DFT results

Ru2W3C2N3 in P-6m2 was studied in r²SCAN, where its V/N equals 10.2 Å3/atom.

Within HISS, Ti2MoNi in Cmmm is found to have a V/N of 14.5 Å3/atom.